{"formula": "hexagonal Al₆Ga₂Fe", "sg": "#189", "xc": "LDA", "remark": "doubtful: it includes the strain energy of another functional's geometry", "enthalpy of formation [eV atom⁻¹]": -0.15}
{"formula": "(001) cementite-type Cr₃C surface", "case": "8.9 Å film", "xc": "HSE06", "calculated bandgap energy [eV]": 0.00}
{"formula": "2H-NbTe₂", "sg": "#194", "xc": "BEEF-vdW", "average DOS within approximately ±0.2 eV of the Fermi level [states/eV per atom]": 0.989}
{"formula": "tetragonal Ru₂NbTi", "sg": "#123", "case": "Nb-site vanadium, 1 in 8", "xc": "HSE06", "remark": "doubtful: it includes the strain energy of another functional's geometry", "ΔE_sub [eV]": -0.01}